zinc-blende InP in F-43m, Cu on In's site, net spin 1 μB at charge -1 and 0 μB at charge -2 by r2SCAN meta-GGA (remark: such values missed their lab check) → emission width at 0 K (electron capture at charge -1) 0.11 eV, emission width at 0 K (hole capture at charge -2) 0.10 eV
monoclinic Ga2O3, N_O–V_O center, 3-fold Ga-coordinated O site (mean distance 1.91 Å) and 4-fold Ga-coordinated O site (mean distance 2.01 Å), total magnetic moment 0 μB for q = +1 and 1 μB for q = 0, metastable configuration for q = +1 by HSE06 hybrid DFT (remark: one charge is never the lowest (negative U); one vibration describes it poorly; the host also self-traps holes; such values missed their lab check) → emission width at 0 K (hole capture at charge 0) 0.48 eV
Si-I, Au_Si–Sn_Si center, spin state with total moment 2 μB for defect charge +1 and 1 μB for defect charge 0 by HISS (remark: the spin is unsure; such values missed their lab check) → emission width at 0 K (hole capture at charge 0) 0.12 eV
argutite (GeO2), Cu_Ge, spin state with total moment 2 μB for defect charge -1 and 1 μB for defect charge -2 by HISS (remark: such values missed their lab check) → emission width at 0 K (electron capture at charge -1) 0.63 eV, emission width at 0 K (hole capture at charge -2) 0.61 eV
C in Fd-3m, S_C–V_C center, spin state with total moment 1 μB for defect charge -1 and 0 μB for defect charge -2 by DD-r2SCAN (remark: such values missed their lab check) → emission width at 0 K (electron capture at charge -1) 0.30 eV, emission width at 0 K (hole capture at charge -2) 0.30 eV
α-quartz SiO2 in P3221, S on O's site next to Sn on Si's site, net spin 1 μB at charge +3 and 0 μB at charge +2, in a metastable form at charge +3 by DD-r2SCAN (remark: it has rearranged away from the named sites; one charge is never the lowest (negative U); an unsure charge correction; such values missed their lab check) → emission width at 0 K (electron capture at charge +3) 0.61 eV
beta-Si3N4 in P6_3/m, B_Si–Si_N center, N site type: 3 × Si at mean 1.73 Å, spin polarization 1 μB at q = +1 and 0 μB at q = 0 by HSE06 hybrid DFT (remark: the same atoms are lower as another defect; such values missed their lab check) → emission width at 0 K (electron capture at charge +1) 0.71 eV
rhombohedral LaAlO3, Co_Al, spin state with total moment 3 μB for defect charge -1 and 2 μB for defect charge -2 by HISS (remark: such values missed their lab check) → emission width at 0 K (hole capture at charge -2) 0.53 eV